Simulation summary

## LiVF6 (Fm-3m)
DFT (r2SCAN) results
remark: without LO-TO splitting
highest Γ-point phonon frequency: 695 cm^-1

## CoAgNi4Ga2 (I4/mmm)
DFT-PBEsol results
mixing energy relative to CoNi2Ga and AgNi2Ga in the P4/mmm structure: 43.46 meV atom⁻¹
Poisson's ratio (Voigt–Reuss–Hill average): 0.329
longitudinal sound velocity v_l (polycrystalline): 5.471 km/s
polycrystalline transverse sound velocity: 2.765 km/s
Debye temperature derived from elastic moduli: 404.5 K

## NaAu2Cl3 (I4/mmm)
DFT (r2SCAN) results
remark: doubtful
electron effective mass: 0.41 m_e

## Y2AlInO6 (Cm)
N12-SX results
calculated bandgap: 4.64 eV